DFT results

Crystal  System  Theory  Remark  Result
reduced-density amorphous InGaZnO₄ (ρ = 4.75 g cm⁻³)  Zn atom (bonded to 4 O at 1.88 to 2.13 Å), undefected host, quenched structure no. 4  r2SCAN with semicore states  such values missed their lab check; a learned potential made the glass; the sign means little, as η is near 1  quadrupole coupling C_Q of ⁶⁷Zn 25.9 MHz
amorphous In-Zn-O with In:Zn = 1:3  Zn atom (bonded to 4 O at 1.99 to 2.03 Å), undefected host, quenched structure no. 4  DFT-r2SCAN  such values missed their lab check; a learned potential made the glass  quadrupole coupling C_Q of ⁶⁷Zn -10.8 MHz; field-gradient asymmetry η 0.34